Simulation summary

crystal & space group & system & functional & remark & result & experiment \\
\hline
clinocervantite (antimony tetroxide) & - & Ge-for-Sb substitution (4-fold site), 1 in 12 & PBEsol & doubtful & largest atomic spin magnetic moment 0.126 μ_B & - \\
trigonal Al$_6$AsNSb$_4$ & P3m1 & - & PBE & doubtful: the cell and its end members may not have kept one structure & enthalpy of mixing ΔH$_{mix}$ from the P3m1 end members Al$_3$AsSb$_2$ and Al$_3$NSb$_2$ 24.51 meV/atom & - \\
tetragonal strontium titanate & - & Sc-for-Ti substitution, 1 in 8 & AM05 & doubtful: it includes the strain energy of another functional's geometry & substitution energy E$_{sub}$ 1.7 eV & - \\
monoclinic silica (SiO$_2$) & Cm & neutral O vacancy (site 13 of 14), 36-atom cell, O-rich & PBE & doubtful & ΔE$_f$ 5.3 eV & - \\
tetragonal TeSe$_2$ & P4$_3$2$_1$2 & neutral Se antisite on the Te site, 24-atom cell, Se-rich & r²SCAN & doubtful: it includes the strain energy of another functional's geometry & ΔE$_f$ 0.9 eV & - \\
cubic Al$_3$GaN$_4$ & Pm$\bar{3}$m & - & PBEsol & - & ε$_∞$ (isotropic average) 5.791; zero-frequency electronic refractive index (directional average) 2.406; birefringence n$_∥$ − n$_⊥$ relative to the optic axis 0.000 & - \\
(1 1 0)-oriented tetragonal Fe$_3$Co$_2$Ni surface & P4/mmm & 6.1 Å film & PBE & - & ⟨d$_{NN}$⟩ 2.408 Å; separation of the film's two opposite outermost atomic planes 4.160 Å; minimum nearest-neighbour distance 2.352 Å & - \\
Zn5S4Se & R3m & - & SevenNet-l3i5+D3(BJ) (machine-learned potential) & - & enthalpy of formation -0.8 eV atom⁻¹ & - \\
monoclinic Ru$_2$SnSeS$_2$ & Pc & - & PET-MAD-S 1.6 (machine-learned potential) & - & average volume per atom 18 Å³ per atom & - \\
(0 1 0)-oriented orthorhombic TiCoSi$_4$ surface & Amm2 & 3.5 Å film & r²SCAN & - & mean density of states in a window of roughly ±0.2 eV centred on E$_F$ 0.614 states/eV per atom & - \\
CdZnO2 & P4/mmm & neutral Cd vacancy, 32-atom cell, from the pure elements & MACE-MPA-0 (machine-learned potential) & - & ΔE$_f$ 2.9 eV & - \\
orthorhombic lead selenide (PbSe) & Cmcm & 2D form, 3 layers & PBE & - & valence band maximum below the vacuum level 4.4 eV & - \\
orthorhombic MnFe$_2$Co$_2$Ni$_7$ & Pmmm & Cu-for-Ni substitution (site 2 of 5), 14.3% Cu & PBE & - & mean density of states in a window of roughly ±0.4 eV centred on E$_F$ 0.829 states/eV per atom; spin polarization near the Fermi level -43.56 %; total magnetization of the cell 15.43 μ_B; largest atomic spin magnetic moment 3.271 μ_B & - \\
hexagonal hafnium carbide (HfC) & P6$_3$mc & (11$\bar{2}$0) surface, 5.7 Å film & PBEsol & - & ⟨d$_{NN}$⟩ 2.157 Å; separation of the film's two opposite outermost atomic planes 3.911 Å; minimum nearest-neighbour distance 2.141 Å & - \\
triclinic Y$_2$InGa$_9$N$_{12}$ & P1 & - & PET-OMat-S (machine-learned potential) & - & polycrystalline transverse sound velocity 3.444 km s⁻¹; elastic-constant Debye temperature T$_D$ 485.3 K & - \\
rhombohedral bismuth ferrite & - & La-for-Fe substitution, 1 in 6 & r2SCAN+rVV10 & doubtful: it includes the strain energy of another functional's geometry & substitution energy E$_{sub}$ -3.0 eV & - \\
TiO2 & P3121 & (10-11) surface, 3.9 Å film & HSE06 & - & electron affinity 4.4 eV & TiO2 (phase not stated): electron affinity = 4.1 eV (from conduction band minimum versus vacuum) \\
Bi2InSbTe6 & - & neutral Te vacancy (next to 2 Bi and 1 In) in a sheet, 20-atom cell & SCAN & doubtful & valence band maximum below the vacuum level 5.1 eV & - \\
trigonal CoPdNi & P3m1 & - & MACE-MPA-0 (machine-learned potential) & - & softest optical mode frequency at q = 0 (negative if unstable) 98.94 1/cm & - \\
VO & I4/mmm & Fe substituting for V, 1 in 16 & PBE & - & spin polarization near the Fermi level -21.65 %; largest atomic spin magnetic moment 3.129 μ_B & - \\
bcc tantalum & - & Mo substitutional, 3.12% Mo & PW91 & - & mean density of states in a window of roughly ±0.4 eV centred on E$_F$ 1.261 states/eV per atom & - \\
(0 1 0)-oriented monoclinic La$_3$LuO$_6$ surface & Cm & 3.8 Å film & LDA & - & electron affinity 1.7 eV & - \\
trigonal Zr$_3$CN$_2$ & P$\bar{3}$m1 & neutral N antisite on the C site, 36-atom cell, from the pure elements & LDA & doubtful: it includes the strain energy of another functional's geometry & ΔE$_f$ -2.6 eV & - \\
(1 1 1)-oriented cubic LaIn$_3$ surface & Pm$\bar{3}$m & 8.1 Å film & PBE & doubtful: it includes the strain energy of another functional's geometry & surface energy γ 0.7 J/m^2 & - \\
orthorhombic TaWMo$_2$P$_4$ & Pmm2 & B-for-P substitution (next to 2 Mo and 4 Ta), 6.25% B & r²SCAN & - & unit cell dimension a 3.198 Å; lattice parameter b 3.245 Å; cell length c 11.25 Å; mean dopant–neighbour distance over the 6 closest atoms 2.393 Å; change in average atomic volume -1.336 % & - \\
orthorhombic disilicon carbide (Si$_2$C) & Imm2 & (1 0 0) surface, 9.7 Å film & PBEsol & doubtful: it includes the strain energy of another functional's geometry & surface energy γ 1.8 J/m^2 & - \\
cubic diamond (carbon) & - & neutral C interstitial, 54-atom cell, from the pure elements & LCBOP (force field) & - & ΔE$_f$ 10.5 eV & - \\
cubic thorium (Th) & Fm$\bar{3}$m & - & r2SCAN+rVV10 & - & mean density of states in a window of roughly ±0.4 eV centred on E$_F$ 1.181 states/eV per atom & - \\
β-silicon nitride & P6$_3$/m & neutral Li interstitial, 28-atom cell & SCAN & - & theoretical widest DOS gap near the Fermi level E$_F$ 4.862 eV; theoretical HOMO-LUMO energy gap ΔE$_{HL}$ 0.000 eV & undoped Si3N4 (amorphous): band gap = 5.0 eV (stoichiometric) \\
orthorhombic Cd$_4$ZnTe$_5$ & Imm2 & - & PET-MAD-S 1.6 (machine-learned potential) & - & enthalpy of formation -0.6 eV atom⁻¹ & - \\
(0 1 0)-oriented orthorhombic W$_3$Mo surface & Cmmm & 6.7 Å film & PBE & - & E$_{vac}$ − E$_F$ 4.9 eV & - \\
monoclinic Sn$_4$Se$_5$S$_3$ & Cm & 2D form, 1 layer & r2SCAN+D3(BJ) & doubtful & electron effective mass 0.33 mₑ & - \\